When B6 Hf2 V1 [P6/mmm] is calculated with r²SCAN, the ⟨q_Bader⟩(Hf) is 1.70 e, the ⟨q_Bader⟩(V) is 1.27 e and the ⟨q_Bader⟩(B) is -0.78 e.
When H1 La1 Pd1 Sb1 [P3m1] is calculated with r²SCAN, the ⟨q_Bader⟩(La) is 1.65 e, the ⟨q_Bader⟩(Pd) is -0.65 e, the ⟨q_Bader⟩(Sb) is -0.66 e and the ⟨q_Bader⟩(H) is -0.34 e.
We ran r²SCAN on Sr2CuGe2 [C2/m] and found that its ⟨q_Bader⟩(Sr) is 1.35 e, its ⟨q_Bader⟩(Cu) is -0.43 e and its ⟨q_Bader⟩(Ge) is -1.13 e.
We ran r²SCAN on Al2 Hf1 Ni4 Zr1 [P-6m2] and found that its ⟨q_Bader⟩(Hf) is 1.67 e, its ⟨q_Bader⟩(Zr) is 1.64 e, its ⟨q_Bader⟩(Ni) is -1.63 e and its ⟨q_Bader⟩(Al) is 1.62 e.
When Co1 Ir1 P2 Sr1 [I-4m2] is calculated with r²SCAN, the ⟨q_Bader⟩(Sr) is 1.41 e, the ⟨q_Bader⟩(Co) is 0.23 e, the ⟨q_Bader⟩(Ir) is -0.56 e and the ⟨q_Bader⟩(P) is -0.54 e.
We ran r2SCAN+U on Cu5 Mn2 O10 [P-1] and found that its ⟨q_Bader⟩(Cu) is 1.22 e, its ⟨q_Bader⟩(Mn) is 1.98 e and its ⟨q_Bader⟩(O) is -1.01 e.
When double perovskite Sr2DyNbO6 is calculated with r²SCAN, the ⟨q_Bader⟩(Sr) is 1.62 e, the ⟨q_Bader⟩(Dy) is 2.16 e, the ⟨q_Bader⟩(Nb) is 2.87 e and the ⟨q_Bader⟩(O) is -1.38 e.
We ran r²SCAN on Co1 Ir3 [P6_3/mmc] and found that its ⟨q_Bader⟩(Co) is 0.61 e and its ⟨q_Bader⟩(Ir) is -0.20 e.